Task: estimate the DFT (r2SCAN) result for the point defect Be_{Mo} in tetragonal MoSi2 (molybdenum disilicide) (#139).
Answer: Bader charge on Be 1.47 e, Be magnetic moment 0 Bohr magnetons, trace of the relaxation volume tensor -1.0 Å^3, closest Be-Si contact 2.58 angstrom and closest Be-Mo contact 3.12 angstrom

Task: estimate the DFT (r2SCAN) result for Be on Ga's site next to Ti on Ga's site in β-Ga2O3 (C2/m) (charge 0, on the Ga site with 4 O at 1.84 to 1.87 Å and the Ga site with 6 O at 1.94 to 2.08 Å, atom: Be with 4 O at 1.61 to 1.87 Å, part of the defect).
Answer: ground-state Bader charge of Be 1.75 e

Q: What does DFT (r2SCAN) give for Be on Ta's site in TaB2 (P6/mmm)?
A: The Bader charge on Be is 1.68 e, the Be magnetic moment is 0 Bohr magnetons, the trace of the relaxation volume tensor is -2.6 Å^3, the closest Be-B contact is 1.99 angstrom and the closest Be-Ta contact is 2.48 angstrom.

Task: estimate the DFT (r2SCAN) result for vacancy-mediated Be diffusion in cubic HfN (hafnium nitride) (#225) (substitutional on the Hf site, paired with V_Hf).
Answer: Q_B(Be, TS) from Bader charge analysis 1.68 e, magnetic moment of Be at the transition state 0 Bohr magnetons, defect relaxation volume in the saddle-point configuration 1.2 Å^3 and closest Be-N contact in the saddle-point configuration 1.64 angstrom

Task: estimate the DFT (r2SCAN) result for an excess Be atom dissolved in fluorosilicate glass (SiOF) at 7% F (total charge 0, sample mean over the set of cells) (remark: the glass is a bond-switching model; charge or spin leaves the guest in some cells).
Answer: Bader charge of Be at the transition state of migration 1.77 e, total spin magnetic moment at the top of the migration barrier 0.0 Bohr magnetons, first-neighbor distance of Be at the saddle point for migration 1.45 angstrom and strain energy of the amorphous host at the migration saddle point 11.12 eV

Q: What does DFT (r2SCAN) give for the point defect Be_{N} in hexagonal NbN (niobium nitride) (#187)?
A: The Bader charge on Be is 0.99 e, the Be magnetic moment is 0 Bohr magnetons, the trace of the relaxation volume tensor is 4.7 Å^3, the closest Be-Nb contact is 2.27 angstrom and the closest Be-N contact is 2.90 angstrom.